crystal	space group	case	method	remark	conduction band minimum below the vacuum level [eV]	lab value
As1 P1 Se2 Te1	#8	sheet, 2 layers thick	PBE+D3(BJ)	doubtful	4.36	-
HfZrO4	P21/m	(010) surface, 3.6 Å film	DFT-LDA	-	2.96	-
As2 Ga3 P1(100)	#44	5.9 Å slab	DFT (PBEsol)	-	4.94	-
wurtzite AlN	P63mc	(10-10) surface, 8.1 Å film	HSEsol	-	2.84	AlN (wurtzite, P63mc): electron affinity 1.9 eV (298 K)